First-principles data

Calculations on the band of the Si-O stretch of O bonded to Hf and Si (one mode per cell) at the reacting site before the step O-H* + (O)2Hf(NEtMe)2* → (O)3Hf(NEtMe)* + HNEtMe (earlier: Hf(NEtMe)4 binds at O-H and loses NEtMe as HNEtMe, then the grafted group loses NEtMe as HNEtMe to another O-H) on amorphous SiO2 with 4.1 OH per nm² (1.5 nm² cell) with DFT (PBEsol) (remark: one small patch, and a learned potential made the glass) yield an average interatomic distance in the bonds that stretch of 1.623 Å.